Simulation summary

## orthorhombic Ti$_7$MnO$_{16}$ (Pmm2)
r²SCAN results
B$_0$: 197 GPa

## Sc2VO5 (Cmc21)
r2SCAN+rVV10 results
B$_0$: 172 GPa

## orthorhombic In$_3$Mg$_2$As$_3$Te$_2$ (Imm2)
r2SCAN+rVV10 results
B$_0$: 50 GPa

## orthorhombic SbAsSeS$_2$ (Pnma)
r2SCAN+D4 results
B$_0$: 23 GPa

## ikunolite (Bi$_4$S$_3$) (R-3m)
r2SCAN+D4 results
B$_0$: 32 GPa

## orthorhombic Ti$_3$Ca$_4$O$_{10}$ (Pbca)
r²SCAN results
B$_0$: 166 GPa

## low-temperature tetragonal NiLa$_2$O$_4$
r²SCAN results
B$_0$: 136 GPa

## orthorhombic Hf$_2$KS$_4$ (Pnma)
r²SCAN results
B$_0$: 71 GPa